Calculated properties

* wurtzite GaN [P63mc], Sr on Ga's site, charge +1, spin 1, about Cs symmetry, nucleus: Ga with 4 N at 1.93 to 1.95 Å, 3.33 Å from the atom with the most spin, mean of 2 alike: HSE06 (remark: the isotropic part lacks core polarization) Fermi contact term for ⁶⁹Ga -4.64 MHz, anisotropic part (A∥ − a_iso)/2 of the ⁶⁹Ga hyperfine interaction 0.28 MHz